According to r²SCAN+rVV10, a rutile-based superlattice of TiO<sub>2</sub> and ZrO<sub>2</sub> layered parallel to the (001) plane (space group I-4, 2 cation layers alternating with 2, stress-free, rutile prototype axes with b ≥ a) (remark: not checked against measurements) has a lattice constant a of 4.722 Å, a lattice constant b of 4.722 Å, a lattice constant c of 3.110 Å and a volume per formula unit of 34.67 Å³.

At the r²SCAN+rVV10 level, magnesium and hafnium co-doped AlN, rocksalt phase, at 25% and 25% of the cation sites, respectively (zero stress, one Al<sub>24</sub>Mg<sub>12</sub>Hf<sub>12</sub>N<sub>48</sub> special quasirandom structure (SQS)) (remark: not checked against measurements) shows a lattice constant a of 4.272 Å.

At the PBEsol level, a rutile TiO<sub>2</sub> supercell (8 formula units) with 1 In and 1 P substituting for Ti atoms (lowest-energy configuration in the search, zero-stress geometry, symmetry Cm, a ≤ b along the parent rutile axes) (remark: not checked against measurements) shows a lattice constant a of 4.631 Å, a lattice constant b of 4.631 Å, a lattice constant c of 2.945 Å, a volume per formula unit of 31.55 Å³ and a largest deviation of a cell angle from 90° of 2.2 degrees.

According to LDA, layered hexagonal phase of GaN with silicon on 12.5% of the cation sites and a compensating cation-vacancy concentration of 4.17% of those sites, constrained to stay flat (zero stress, one Ga<sub>40</sub>Si<sub>6</sub>N<sub>48</sub> special quasirandom structure (SQS)) (remark: not checked against measurements) has a lattice constant a of 3.239 Å and a lattice constant c of 4.647 Å.

At the r2SCAN level, LuNi2Si2 (I4/mmm) shows a lattice constant a of 3.8829 Å and a lattice constant c of 9.4538 Å.

According to r2SCAN, La-substituted GaN in the layered hexagonal phase, kept flat, with La at 16.7% cation-site occupancy (ε<sub>xx</sub> = ε<sub>yy</sub> = -2% referred to the wurtzite phase's (0001) plane, one SQS realization, Ga<sub>40</sub>La<sub>8</sub>N<sub>48</sub>) (remark: not checked against measurements) has a lattice constant a of 3.255 Å and a lattice constant c of 6.183 Å.

According to LDA, layered hexagonal (held flat) AlN with Mg on 16.7% of the cation sites and Ta on 8.33% of the cation sites (clamped to the wurtzite phase's (0001) plane at 0% biaxial strain, one quasi-random Al36Mg8Ta4N48 cell) (remark: not checked against measurements) has a lattice constant a of 3.163 Å and a lattice constant c of 4.377 Å.

At the r2SCAN level, Hf<sub>0.5</sub>Zr<sub>0.5</sub>O<sub>2</sub>:C (Pca2₁, C on 3.12% of cation sites) (zero stress, one Zr<sub>16</sub>Hf<sub>15</sub>CO<sub>64</sub> special quasirandom structure (SQS)) (remark: not checked against measurements) shows a lattice constant a of 5.266 Å, a lattice constant b of 5.057 Å and a lattice constant c of 5.081 Å.

According to PBEsol, Ca-doped polar orthorhombic (Pca2_1) Hf<sub>0.5</sub>Zr<sub>0.5</sub>O<sub>2</sub> with Ca on 3.12% of cation sites, compensating vacancies on 1.56% and uncompensated vacancies on 3.12% of the O sites (zero stress, one Zr<sub>16</sub>Hf<sub>15</sub>CaO<sub>61</sub> special quasirandom structure (SQS)) (remark: not checked against measurements) has a lattice constant a of 5.219 Å, a lattice constant b of 5.038 Å and a lattice constant c of 5.070 Å.

According to r2SCAN, Ca-doped wurtzite AlN with 6.25% cation substitution and compensating N vacancies on 2.08% of N sites (zero stress, one Al<sub>45</sub>Ca<sub>3</sub>N<sub>47</sub> special quasirandom structure (SQS)) (remark: not checked against measurements) has a lattice constant a of 3.152 Å and a lattice constant c of 5.005 Å.

At the LDA level, wurtzite ZnO co-doped with Li (8.33% of cation sites) and Sc (8.33% of cation sites) (zero stress, one Zn<sub>40</sub>Li<sub>4</sub>Sc<sub>4</sub>O<sub>48</sub> special quasirandom structure (SQS)) (remark: not checked against measurements) shows a lattice constant a of 3.214 Å and a lattice constant c of 5.094 Å.

At the PBEsol level, Zn-doped AlN in the planar-constrained layered hexagonal phase (12.5% cation substitution, compensating vacancies at 4.17% of N sites) (zero stress, one Al<sub>42</sub>Zn<sub>6</sub>N<sub>46</sub> special quasirandom structure (SQS)) (remark: not checked against measurements) shows a lattice constant a of 3.326 Å and a lattice constant c of 4.175 Å.

According to r2SCAN, Ga-doped wurtzite Al<sub>0.75</sub>Sc<sub>0.25</sub>N with Ga on 8.33% of cation sites ((0001) epitaxial film, -2% biaxial strain, alloy modeled by one Al<sub>32</sub>Sc<sub>12</sub>Ga<sub>4</sub>N<sub>48</sub> SQS) (remark: not checked against measurements) has a lattice constant a of 3.162 Å and a lattice constant c of 5.132 Å.

At the PBEsol level, anatase TiO2 with 1 Ga for Ti and 1 Sb for Ti in 8 formula units (lowest arrangement found, stress-free, space group P-42m, the ideal anatase cell's axes a ≤ b) (remark: not checked against measurements) shows a lattice constant a of 3.775 Å, a lattice constant b of 3.775 Å, a lattice constant c of 9.766 Å and a volume per formula unit of 34.79 Å³.

At the r²SCAN+rVV10 level, wurtzite AlN with In on 33.3% of the cation sites (stress-free, one quasi-random Al32In16N48 cell) (remark: not checked against measurements) shows a lattice constant a of 3.242 Å and a lattice constant c of 5.225 Å.

According to PBEsol, Zr-alloyed SrTiO<sub>3</sub> perovskite with 7 Zr on the Ti sublattice per 8 formula units (single SQS, zero stress, space group P-1, pseudocubic axes a ≤ b ≤ c) (remark: not checked against measurements) has a lattice constant a of 4.060 Å, a lattice constant b of 4.067 Å, a lattice constant c of 4.070 Å, a volume per formula unit of 67.20 Å³, a mean bond angle at the anions that join octahedra of 156.6 degrees and a largest deviation of a cell angle from 90° of 0.4 degrees.